{"compound": "α-PbO2-type titanium dioxide", "system": "Co_Ti defect, 25% Co doping", "method": "WC", "net spin magnetic moment per cell [Bohr magnetons]": 1, "largest local magnetic moment (spin contribution) [Bohr magnetons]": 0.642}
{"compound": "CdZn3S2Se2", "space_group": "R3m", "system": "neutral Cd vacancy, 32-atom cell", "method": "r²SCAN", "remark": "doubtful: the moment doesn't fit the electron count, so bands are partly filled on this k-mesh", "net spin magnetic moment per cell [Bohr magnetons]": 1.266, "largest local magnetic moment (spin contribution) [Bohr magnetons]": 0.200}
{"compound": "LiCaGaF6", "space_group": "P312", "system": "neutral F interstitial, 27-atom cell", "method": "PBEsol", "net spin magnetic moment per cell [Bohr magnetons]": 1, "largest local magnetic moment (spin contribution) [Bohr magnetons]": 0.554}
{"compound": "orthorhombic NbTaK2O6", "space_group": "No. 44", "system": "Vac_O⁰ defect (site 2 of 3), 30 atoms per supercell", "method": "TM", "remark": "doubtful: the moment doesn't fit the electron count, so bands are partly filled on this k-mesh", "net spin magnetic moment per cell [Bohr magnetons]": 0.747, "largest local magnetic moment (spin contribution) [Bohr magnetons]": 0.130}
{"compound": "BaAl2O4", "space_group": "P6322", "system": "H substituting for O (5-fold site), 1 in 24", "method": "r²SCAN", "net spin magnetic moment per cell [Bohr magnetons]": 1, "largest local magnetic moment (spin contribution) [Bohr magnetons]": 0.029}
{"compound": "orthorhombic lead tetraborate", "space_group": "No. 31", "system": "Ga_Pb defect, substituted fraction x = 1/4", "method": "PBEsol", "net spin magnetic moment per cell [Bohr magnetons]": 1, "largest local magnetic moment (spin contribution) [Bohr magnetons]": 0.259}
{"compound": "tetragonal Li8N2Te", "space_group": "No. 109", "system": "Bi_Te defect, substituted fraction x = 1/4", "method": "optPBE-vdW", "remark": "doubtful: the moment doesn't fit the electron count, so bands are partly filled on this k-mesh", "net spin magnetic moment per cell [Bohr magnetons]": 0.562, "largest local magnetic moment (spin contribution) [Bohr magnetons]": 0.079}
{"compound": "KIBr2", "space_group": "R-3m", "system": "Se substituting for Br, 1 in 14", "method": "LDA", "net spin magnetic moment per cell [Bohr magnetons]": 1, "largest local magnetic moment (spin contribution) [Bohr magnetons]": 0.513}
{"compound": "orthorhombic Li2CsSb", "space_group": "No. 59", "system": "Vac_Sb⁰ defect, 32 atoms per supercell", "method": "AM05", "remark": "doubtful: the moment doesn't fit the electron count, so bands are partly filled on this k-mesh", "net spin magnetic moment per cell [Bohr magnetons]": 0.625, "largest local magnetic moment (spin contribution) [Bohr magnetons]": 0.058}
{"compound": "trigonal Cr5Ba5O14", "space_group": "No. 164", "system": "W_Cr defect (site 3 of 3), substituted fraction x = 1/5", "method": "PBEsol", "remark": "not the ground state", "net spin magnetic moment per cell [Bohr magnetons]": 10, "largest local magnetic moment (spin contribution) [Bohr magnetons]": 2.409}
{"compound": "Ga4Al2PSb5", "space_group": "P3m1", "system": "Ge substituting for Ga (site 4 of 4), 1 in 12", "method": "HSE06", "remark": "doubtful", "net spin magnetic moment per cell [Bohr magnetons]": 0.499, "largest local magnetic moment (spin contribution) [Bohr magnetons]": 0.044}
{"compound": "TlCuMnSe2", "space_group": "I-4m2", "system": "In substituting for Mn, 1 in 5", "method": "r²SCAN", "remark": "not the ground state", "net spin magnetic moment per cell [Bohr magnetons]": 19.07, "largest local magnetic moment (spin contribution) [Bohr magnetons]": 4.278}
{"compound": "In3Ga2N5", "space_group": "R3m", "system": "S substituting for N (site 3 of 5), 20% S", "method": "HSE06", "remark": "doubtful", "net spin magnetic moment per cell [Bohr magnetons]": 0.000, "largest local magnetic moment (spin contribution) [Bohr magnetons]": 0.000}
{"compound": "monoclinic TaRbP2O8", "space_group": "No. 12", "system": "F_O defect (site 2 of 3), substituted fraction x = 1/24", "method": "r²SCAN", "net spin magnetic moment per cell [Bohr magnetons]": 1, "largest local magnetic moment (spin contribution) [Bohr magnetons]": 0.203}
{"compound": "SnSb2Te4", "space_group": "R-3m", "system": "Nb substituting for Sb, 1 in 8", "method": "LDA (VWN)", "net spin magnetic moment per cell [Bohr magnetons]": 1.999, "largest local magnetic moment (spin contribution) [Bohr magnetons]": 1.203}
{"compound": "tetragonal MnTl2Cl2Br4", "space_group": "No. 139", "system": "Cl_Mn⁰ defect, 36 atoms per supercell", "method": "r²SCAN", "net spin magnetic moment per cell [Bohr magnetons]": 10, "largest local magnetic moment (spin contribution) [Bohr magnetons]": 3.170}
{"compound": "triclinic NbSe2IBr", "space_group": "No. 2", "system": "S_I defect, substituted fraction x = 1/6", "method": "rVV10", "net spin magnetic moment per cell [Bohr magnetons]": 1, "largest local magnetic moment (spin contribution) [Bohr magnetons]": 0.388}
{"compound": "scheelite-type BaMoO4", "space_group": "I41/a", "system": "P substituting for Mo, 1 in 4", "method": "AM05", "net spin magnetic moment per cell [Bohr magnetons]": 1, "largest local magnetic moment (spin contribution) [Bohr magnetons]": 0.226}
{"compound": "Ag3NbS4", "space_group": "P-43m", "system": "Cd substituting for Ag, 1 in 12", "method": "WC", "net spin magnetic moment per cell [Bohr magnetons]": 1, "largest local magnetic moment (spin contribution) [Bohr magnetons]": 0.300}
{"compound": "trigonal FeMg2BaH8", "space_group": "No. 164", "system": "Vac_H⁰ defect (1-fold site), 36 atoms per supercell", "method": "AM05+U", "net spin magnetic moment per cell [Bohr magnetons]": 1, "largest local magnetic moment (spin contribution) [Bohr magnetons]": 0.780}
{"compound": "B3 magnesium selenide", "system": "Ge_Se defect, substituted fraction x = 1/27", "method": "TASK", "net spin magnetic moment per cell [Bohr magnetons]": 1.982, "largest local magnetic moment (spin contribution) [Bohr magnetons]": 0.662}
{"compound": "K2H2AlOF5", "space_group": "Cmcm", "system": "Hg substituting for Al, 1 in 4", "method": "r2SCAN+rVV10", "net spin magnetic moment per cell [Bohr magnetons]": 1, "largest local magnetic moment (spin contribution) [Bohr magnetons]": 0.363}
{"compound": "tetragonal PdTl2Br4", "space_group": "No. 123", "system": "Br_Tl⁰ defect, 28 atoms per supercell", "method": "r2SCAN+rVV10", "remark": "doubtful: the moment doesn't fit the electron count, so bands are partly filled on this k-mesh", "net spin magnetic moment per cell [Bohr magnetons]": 1.341, "largest local magnetic moment (spin contribution) [Bohr magnetons]": 0.678}
{"compound": "rhombohedral InIrMg2O6", "space_group": "No. 146", "system": "Ru_Ir defect, substituted fraction x = 1/4", "method": "optB88-vdW", "remark": "not the ground state", "net spin magnetic moment per cell [Bohr magnetons]": 8.999, "largest local magnetic moment (spin contribution) [Bohr magnetons]": 1.841}
{"compound": "tetragonal lead(II) oxide", "system": "Cr_Pb defect, substituted fraction x = 1/16", "method": "r²SCAN", "net spin magnetic moment per cell [Bohr magnetons]": 4}
{"compound": "hexagonal GaYO3", "space_group": "No. 185", "system": "Mn_Ga defect, substituted fraction x = 1/6", "method": "PBEsol", "net spin magnetic moment per cell [Bohr magnetons]": 4, "largest local magnetic moment (spin contribution) [Bohr magnetons]": 3.231}
{"compound": "chalcopyrite ZnSiP2", "space_group": "I-42d", "system": "Co substituting for Zn, 1 in 8", "method": "r²SCAN", "net spin magnetic moment per cell [Bohr magnetons]": 2.999, "largest local magnetic moment (spin contribution) [Bohr magnetons]": 2.173}
{"compound": "monoclinic PdTa2S6", "space_group": "No. 12", "system": "Fe_Pd defect, substituted fraction x = 1/5", "method": "HSE06", "net spin magnetic moment per cell [Bohr magnetons]": 2.008, "largest local magnetic moment (spin contribution) [Bohr magnetons]": 2.237}
{"compound": "SrTa2V2O11", "space_group": "Cm", "system": "Zr substituting for Ta (site 2 of 2), 1 in 4", "method": "r2SCAN+rVV10", "net spin magnetic moment per cell [Bohr magnetons]": 0.990, "largest local magnetic moment (spin contribution) [Bohr magnetons]": 0.194}
{"compound": "stannite SnHgCu2Te4", "system": "W_Sn defect, substituted fraction x = 1/4", "method": "r2SCAN+rVV10", "remark": "doubtful: the moment doesn't fit the electron count, so bands are partly filled on this k-mesh", "net spin magnetic moment per cell [Bohr magnetons]": 1.778, "largest local magnetic moment (spin contribution) [Bohr magnetons]": 1.286}
{"compound": "tetragonal Mg2GeSe4", "space_group": "No. 121", "system": "Vac_Mg⁰ defect, 35 atoms per supercell", "method": "PBEsol", "net spin magnetic moment per cell [Bohr magnetons]": 1.997, "largest local magnetic moment (spin contribution) [Bohr magnetons]": 0.152}
{"compound": "monoclinic calcium orthovanadate", "space_group": "No. 12", "system": "Ge_V defect, substituted fraction x = 1/8", "method": "AK13", "net spin magnetic moment per cell [Bohr magnetons]": 1, "largest local magnetic moment (spin contribution) [Bohr magnetons]": 0.696}